According to r2SCAN with half a core hole, an O atom (neighbours Ga at 1.83 Å (which has 4 O), Zn at 2.02 Å (5 O), In at 2.06 Å (5 O)) in non-crystalline InGaZnO4 (defect-free, quenched sample 5, 1 eV broadening, energy scale calibrated to ZnO's measured peak) (remark: not checked against measurements; a learned potential made the glass) has an O K-edge absorption cross section at the 1st of 2 peaks of 0.67 Mb and a cross section at the 2nd of 2 maxima in the O K-edge NEXAFS of 1.05 Mb.